Calculated properties

compound, case, method, remark, core-level Ga 2p3/2 binding-energy shift (relative to Ga bonded to 3 C in gaseous GaMe3) [eV]
amorphous InGaZnO4 surface with OH at an areal density of 6.9 nm⁻², "Ga atom (in C2H6Ga; bonded to 2 C, and to 2 O of the surface) of reacted GaMe3 (split into C2H6Ga (on O) and CH3 (on Ga)), coverage 0.86 × 10¹⁴ cm⁻²", HSE06 ΔSCF on r2SCAN+rVV10 geometries, "not checked against measurements; one small patch, and a learned potential made the glass; the surface is metastable, as it has a lower form; other products may be lower", -1.34